r2SCAN with HSE06 band edges run on Cu2ZnSiTeS3 in Cm, Mg on Cu's site, in the growth that favours it most (remark: further charges may be stable) finished: charge-state +1 formation energy (EF at the VB maximum) = 0.30 eV, charge-state -1 formation energy (EF at the VB maximum) = 3.71 eV
r2SCAN with HSE06 band edges run on hexagonal beta-copper(I) thiocyanate, Cl substituting for S (ClS), host decomposition products as atomic reservoirs finished: charge-state +1 formation energy (EF at the VB maximum) = 1.96 eV, charge-state 0 formation energy (EF at the VB maximum) = 1.09 eV, charge-state -1 formation energy (EF at the VB maximum) = 2.15 eV